Computed values

[DFT-PBEsol] Na2La2Sn3O10 (space group I4/mmm): lowest zone-centre optic mode frequency (negative when imaginary) = -96.20 1/cm
[DFT-PBEsol] thortveitite-type lutetium pyrosilicate, +1.2% [100] uniaxial strain: lowest zone-centre optic mode frequency (negative when imaginary) = 88.66 1/cm, mean clamped-ion dielectric constant = 3.323, polarization-averaged long-wavelength refractive index = 1.823; vs expt.: Lu2Si2O7 (C2/m): refractive index = 1.74 (Ce-doped)
[DFT-PBEsol] LaBiAl2O6 (space group R32, rhombohedral): lowest zone-centre optic mode frequency (negative when imaginary) = -81.36 1/cm, mean clamped-ion dielectric constant = 5.911, polarization-averaged long-wavelength refractive index = 2.431, birefringence (n_e − n_o) = 0.031
[DFT-PBE] rutile-type zirconia: lowest zone-centre optic mode frequency (negative when imaginary) = 116.1 1/cm
[DFT-r2SCAN] 8H-zinc sulfide: lowest zone-centre optic mode frequency (negative when imaginary) = 33.74 1/cm, mean clamped-ion dielectric constant = 5.424, polarization-averaged long-wavelength refractive index = 2.329, birefringence (n_e − n_o) = 0.006; vs expt.: ZnS (phase not stated): electronic permittivity = 5.2, refractive index = 2.4 (approximate); ZnS (wurtzite, P63mc): size of the birefringence = 0.004 (single crystal, at 1400 nm)
[DFT (LDA)] Ga3Al (space group I4/mmm): lowest zone-centre optic mode frequency (negative when imaginary) = 64.95 1/cm
[PET-OMat-S (machine-learned potential)] MnCr2O4 (manganese chromite) (space group I41md, tetragonal) (remark: doubtful): lowest zone-centre optic mode frequency (negative when imaginary) = 186.6 1/cm
[PET-OMAD-S (machine-learned potential)] Au2CuInSn (space group P3m1, trigonal): lowest zone-centre optic mode frequency (negative when imaginary) = 50.60 1/cm
[DFT-PBEsol] CuAlTe2 (copper aluminum ditelluride) (space group P3m1, trigonal), ε_biax = +1% in the (0001) plane: lowest zone-centre optic mode frequency (negative when imaginary) = 33.18 1/cm
[DFT-PBE] GeS, sheet, +0.5% biaxial strain in its plane: lowest zone-centre optic mode frequency (negative when imaginary) = 87.64 1/cm
[DFT-PBEsol] RuCuNb2 (space group P4/mmm): lowest zone-centre optic mode frequency (negative when imaginary) = 118.0 1/cm
[CHGNet 0.3.0 (machine-learned potential)] Pt2Si (space group I4/mmm), +3.6% uniaxial strain along [100], other dimensions held: lowest zone-centre optic mode frequency (negative when imaginary) = 61.64 1/cm
[RPBE] cubic perovskite KMgF3 (space group Pm-3m): lowest zone-centre optic mode frequency (negative when imaginary) = 130.9 1/cm
[DFT-PBEsol] InScAlN3 (space group P21, monoclinic): lowest zone-centre optic mode frequency (negative when imaginary) = 122.2 1/cm
[DFT (LDA)] CuMgS2 (space group P-4m2, tetragonal): lowest zone-centre optic mode frequency (negative when imaginary) = 89.06 1/cm
[MACE-MPA-0 (machine-learned potential)] InAlGa2As2Bi2 (space group Pm, monoclinic): lowest zone-centre optic mode frequency (negative when imaginary) = 33.94 1/cm
[r2SCAN+rVV10] 1T-HfSe2 (space group P-3m1): lowest zone-centre optic mode frequency (negative when imaginary) = 106.5 1/cm
[DFT-PBEsol] Cr3PO7 (space group R3m): lowest zone-centre optic mode frequency (negative when imaginary) = -114.6 1/cm
[DFT-PBE] AuMnSb (space group F-43m, cubic) (remark: not the ground state): lowest zone-centre optic mode frequency (negative when imaginary) = 118.1 1/cm
[DFT-PBEsol] Ge3Si (space group R3m), -0.75% biaxial strain in the (0001) plane: lowest zone-centre optic mode frequency (negative when imaginary) = 65.56 1/cm
[SevenNet-0 (machine-learned potential)] WMoN2 (space group P-3m1, trigonal): lowest zone-centre optic mode frequency (negative when imaginary) = 74.09 1/cm
[MACE-MPA-0 (machine-learned potential)] Bi3AlO6 (space group R3, rhombohedral): lowest zone-centre optic mode frequency (negative when imaginary) = 68.86 1/cm
[DFT-PBEsol] B3Al2P3As2 (space group Imm2, orthorhombic): lowest zone-centre optic mode frequency (negative when imaginary) = 74.60 1/cm
[PET-MAD-S 1.6 (machine-learned potential)] Sc3InN4 (space group Pm-3m, cubic): lowest zone-centre optic mode frequency (negative when imaginary) = 170.1 1/cm